With PET-OMat-S (machine-learned potential), we obtain for BiTi5Mg3O15 in P1, No. 1 (mid pair) (remark: doubtful: the cell, or its vacuum, may be too small for this result) a pairwise interaction energy ΔE_int (positive = repulsive) of -0.061 eV.